Q: What does r²SCAN+rVV10 give for the nickel rhodium telluride Ni5RhTe12 (C2/m, monoclinic)?
A: The 5p orbital population per Te atom (occupied states) is 4.2 and the occupied Te 5p band center relative to the Fermi level is -3.51 eV.

Q: What does r2SCAN meta-GGA give for Cu3Se2Cl2 (P2/m)?
A: The 3d orbital population per Cu atom (occupied states) is 9.7, the occupied Cu 3d band center relative to the Fermi level is -1.85 eV, the 4p orbital population per Se atom (occupied states) is 4.4, the occupied Se 4p band center relative to the Fermi level is -4.00 eV, the 3p orbital population per Cl atom (occupied states) is 5.6 and the occupied Cl 3p band center relative to the Fermi level is -4.30 eV.

Q: What does r²SCAN+rVV10 give for Ba2LaGeS5 (Cmc21, orthorhombic)?
A: The 5p orbital population per Ba atom (occupied states) is 6.0, the occupied Ba 5p band center relative to the Fermi level is -13.38 eV, the 5d orbital population per La atom (occupied states) is 1.8, the 4f orbital population per La atom (occupied states) is 0.2, the occupied La 4f band center relative to the Fermi level is -2.47 eV and the 4s orbital population per Ge atom (occupied states) is 1.5.

Q: What does r2SCAN meta-GGA give for TiCuGa (P63/mmc)?
A: The 3d orbital population per Ti atom (occupied states) is 2.9, the occupied Ti 3d band center relative to the Fermi level is -1.82 eV, the 3d orbital population per Cu atom (occupied states) is 9.6, the occupied Cu 3d band center relative to the Fermi level is -3.65 eV, the 4s orbital population per Ga atom (occupied states) is 1.3 and the occupied Ga 4s band center relative to the Fermi level is -7.08 eV.

Q: What does r2SCAN meta-GGA give for K4Ti2(PO4)F9 (P21/c, monoclinic)?
A: The 2p orbital population per O atom (occupied states) is 5.0, the normalized first moment of the occupied O 2p projected density of states about the VBM is -2.29 eV, the 2p orbital population per F atom (occupied states) is 5.6 and the normalized first moment of the occupied F 2p projected density of states about the VBM is -2.86 eV.

Task: estimate the r²SCAN+rVV10 result for the calcium copper nitride Ca6CuN (C2/m, monoclinic).
Answer: 3d orbital population per Cu atom (occupied states) 9.9, occupied Cu 3d band center relative to the Fermi level -3.11 eV, 2p orbital population per N atom (occupied states) 4.9 and occupied N 2p band center relative to the Fermi level -2.76 eV

Task: estimate the r2SCAN meta-GGA result for the francium silver fluoride Fr2AgF4 (Cmce, orthorhombic).
Answer: 4d orbital population per Ag atom (occupied states) 9.3, normalized first moment of the occupied Ag 4d projected density of states about the VBM -2.80 eV, 2p orbital population per F atom (occupied states) 5.7 and normalized first moment of the occupied F 2p projected density of states about the VBM -2.98 eV

Task: estimate the r2SCAN meta-GGA result for the yttrium copper zinc germanide Y2Cu4ZnGe3 (P-4m2, tetragonal).
Answer: 4s orbital population per Ge atom (occupied states) 1.5, occupied Ge 4s band center relative to the Fermi level -9.15 eV, 4p orbital population per Ge atom (occupied states) 3.5 and occupied Ge 4p band center relative to the Fermi level -3.24 eV

Task: estimate the r²SCAN+rVV10 result for the cesium mercury gold selenide CsHgAuSe2 (Cmme, orthorhombic).
Answer: 5p orbital population per Cs atom (occupied states) 6.0, normalized first moment of the occupied Cs 5p projected density of states about the VBM -8.64 eV, 5d orbital population per Hg atom (occupied states) 10, normalized first moment of the occupied Hg 5d projected density of states about the VBM -6.63 eV, 5d orbital population per Au atom (occupied states) 9.6 and normalized first moment of the occupied Au 5d projected density of states about the VBM -3.09 eV

Q: What does r2SCAN meta-GGA give for the lithium tantalum oxide Li3TaO4 (P2/c, monoclinic)?
A: The 5d orbital population per Ta atom (occupied states) is 2.4, the normalized first moment of the occupied Ta 5d projected density of states about the VBM is -3.33 eV, the 2p orbital population per O atom (occupied states) is 5.1 and the normalized first moment of the occupied O 2p projected density of states about the VBM is -1.81 eV.

Task: estimate the r2SCAN meta-GGA result for the Sc-Hf-Ru compound ScHf2Ru3 (P-3m1, trigonal).
Answer: 3d orbital population per Sc atom (occupied states) 1.8, occupied Sc 3d band center relative to the Fermi level -2.06 eV, 5d orbital population per Hf atom (occupied states) 2.9, occupied Hf 5d band center relative to the Fermi level -2.50 eV, 4d orbital population per Ru atom (occupied states) 7.4 and occupied Ru 4d band center relative to the Fermi level -2.19 eV

Q: What does r²SCAN+rVV10 give for Sr5Si2As6 (Pbam, orthorhombic)?
A: The 3p orbital population per Si atom (occupied states) is 2.5, the 4s orbital population per As atom (occupied states) is 1.7, the occupied As 4s band center relative to the Fermi level is -10.25 eV, the 4p orbital population per As atom (occupied states) is 4.4 and the occupied As 4p band center relative to the Fermi level is -2.10 eV.

Q: What does r²SCAN+rVV10 give for the cesium yttrium actinium sulfide Cs2YAcS4 (P2/m, monoclinic)?
A: The 5p orbital population per Cs atom (occupied states) is 5.9, the normalized first moment of the occupied Cs 5p projected density of states about the VBM is -7.75 eV, the 4d orbital population per Y atom (occupied states) is 1.6, the 6d orbital population per Ac atom (occupied states) is 1.8, the 5f orbital population per Ac atom (occupied states) is 0.5 and the normalized first moment of the occupied Ac 5f projected density of states about the VBM is -2.15 eV.

Task: estimate the r2SCAN meta-GGA result for the Ag-Au-Zn compound Ag2AuZn (I4/mmm, tetragonal).
Answer: 4d orbital population per Ag atom (occupied states) 9.9, occupied Ag 4d band center relative to the Fermi level -4.87 eV, 5d orbital population per Au atom (occupied states) 9.8, occupied Au 5d band center relative to the Fermi level -4.86 eV, 3d orbital population per Zn atom (occupied states) 10 and occupied Zn 3d band center relative to the Fermi level -7.86 eV

Q: What does r2SCAN meta-GGA give for Sc2AuZn3 (Fmmm)?
A: The 3d orbital population per Sc atom (occupied states) is 2.1, the occupied Sc 3d band center relative to the Fermi level is -1.90 eV, the 5d orbital population per Au atom (occupied states) is 9.6, the occupied Au 5d band center relative to the Fermi level is -5.13 eV, the 3d orbital population per Zn atom (occupied states) is 9.9 and the occupied Zn 3d band center relative to the Fermi level is -7.39 eV.

Q: What does r2SCAN meta-GGA give for BiInTa2O8 (P-1)?
A: The 6s orbital population per Bi atom (occupied states) is 1.8, the normalized first moment of the occupied Bi 6s projected density of states about the VBM is -7.59 eV, the 6p orbital population per Bi atom (occupied states) is 1.2, the normalized first moment of the occupied Bi 6p projected density of states about the VBM is -3.64 eV, the 5s orbital population per In atom (occupied states) is 0.5 and the normalized first moment of the occupied In 5s projected density of states about the VBM is -5.21 eV.

Task: estimate the r2SCAN meta-GGA result for the lanthanum gold silicide La2Au5Si3 (Ibam, orthorhombic).
Answer: 3p orbital population per Si atom (occupied states) 3.1 and occupied Si 3p band center relative to the Fermi level -3.56 eV

Q: What does r²SCAN+U give for KFe4(PO4)3 (P21/c)?
A: The 2p orbital population per O atom (occupied states) is 5.1 and the normalized first moment of the occupied O 2p projected density of states about the VBM is -4.85 eV.

Q: What does r2SCAN meta-GGA give for the erbium nickel aluminum germanide Er3NiAl3Ge2 (P-62m, hexagonal)?
A: The 4s orbital population per Ge atom (occupied states) is 1.2, the occupied Ge 4s band center relative to the Fermi level is -9.26 eV, the 4p orbital population per Ge atom (occupied states) is 3.0 and the occupied Ge 4p band center relative to the Fermi level is -3.17 eV.

Task: estimate the r²SCAN+U result for Na3Co(AsO4)(BO3) (P21/m, monoclinic).
Answer: 3d orbital population per Co atom (occupied states) 7.2, normalized first moment of the occupied Co 3d projected density of states about the VBM -1.65 eV, 2p orbital population per B atom (occupied states) 1.1, normalized first moment of the occupied B 2p projected density of states about the VBM -3.55 eV, 4s orbital population per As atom (occupied states) 0.5 and normalized first moment of the occupied As 4s projected density of states about the VBM -8.81 eV

Task: estimate the r2SCAN meta-GGA result for the La-Ag-Sn compound La5Ag2Sn (I4/mcm, tetragonal).
Answer: 5s orbital population per Sn atom (occupied states) 1.4, occupied Sn 5s band center relative to the Fermi level -7.13 eV, 5p orbital population per Sn atom (occupied states) 3.0 and occupied Sn 5p band center relative to the Fermi level -1.80 eV

Q: What does r2SCAN meta-GGA give for the Ta-V-Ga compound Ta8VGa2 (C2/m, monoclinic)?
A: The 5d orbital population per Ta atom (occupied states) is 4.0, the occupied Ta 5d band center relative to the Fermi level is -1.97 eV, the 3d orbital population per V atom (occupied states) is 3.9, the occupied V 3d band center relative to the Fermi level is -1.32 eV, the 4s orbital population per Ga atom (occupied states) is 1.1 and the occupied Ga 4s band center relative to the Fermi level is -7.29 eV.

Task: estimate the r²SCAN+rVV10 result for C10H13N3O7 (P21, monoclinic).
Answer: 2p orbital population per C atom (occupied states) 2.7, normalized first moment of the occupied C 2p projected density of states about the VBM -4.77 eV, 1s orbital population per H atom (occupied states) 0.6, normalized first moment of the occupied H 1s projected density of states about the VBM -5.63 eV, 2p orbital population per O atom (occupied states) 4.4 and normalized first moment of the occupied O 2p projected density of states about the VBM -3.26 eV

Q: What does r²SCAN+rVV10 give for La6GeS4 (Cmcm)?
A: The 4p orbital population per Ge atom (occupied states) is 3.0, the occupied Ge 4p band center relative to the Fermi level is -1.76 eV, the 3p orbital population per S atom (occupied states) is 4.4 and the occupied S 3p band center relative to the Fermi level is -4.65 eV.